Computed values

[TASK] silicon on the aluminum site near the interface of a-Al2O3 on a-InGaZnO4, 0.5 Å into the amorphous Al2O3 from interface 2, at a site bonded to 4 O (remark: one site in one model; shallow levels aren't counted): charge state stable throughout the band gap of amorphous InGaZnO4 = 1 e
[HSE06] hafnium on the gallium site near the interface of a-HfO2 on a-InGaZnO4, 6.1 Å into the amorphous InGaZnO4 from interface 1, at a site bonded to 4 O (remark: one site in one model; shallow levels aren't counted): charge state stable throughout the band gap of amorphous InGaZnO4 = 1 e
[r2SCAN] K_i near the a-SiO2/a-InGaZnO4 interface, 2.0 Å into the amorphous SiO2 from interface 2, bonded to 6 O at charge +1 (remark: one site in one model; shallow levels aren't counted): charge state stable throughout the band gap of amorphous InGaZnO4 = 1 e